compound & symmetry & method & remark & frequency of the lowest Γ-point optical mode (negative values denote imaginary frequencies) [cm⁻¹] \\
\hline
HfVSe$_{3}$Te & P3m1 & rVV10 & - & 23.36 \\
RuCu$_{2}$ & Cmcm & DFT (PBEsol) & - & 130.7 \\
C$_{6}$H$_{3}$I$_{3}$ & P2$_{1}$2$_{1}$2$_{1}$ & r²SCAN+D3(BJ) & - & 17.61 \\
MgAlInSiO$_{6}$ & R3 & MACE-MPA-0 (machine-learned potential) & - & 183.8 \\
Cs$_{2}$AuP & Cmcm & SevenNet-0 (machine-learned potential) & doubtful: it relaxed to a cell whose proportions differ from the given one's by over 8% & 32.69 \\
AgAlGeSe$_{4}$ & I-4 & PET-OMAD-S (machine-learned potential) & - & 51.52 \\
CaHgZnSi$_{2}$ & I-4m2 & DFT (PBEsol) & - & -51.41 \\
MnAlSi & Pnma & MACE-MPA-0 (machine-learned potential) & - & 163.4 \\
HfFeH & Pmma & DFT (PBEsol) & - & 102.4 \\
TlTe & I4/mcm & MACE-MPA-0 (machine-learned potential) & - & 13.41 \\
Ge$_{2}$Pb$_{9}$C$_{5}$ & R3m & PET-OMAD-S (machine-learned potential) & - & -69.37 \\
FeCo$_{2}$Pb & Fm-3m & SevenNet-0 (machine-learned potential) & - & 138.8 \\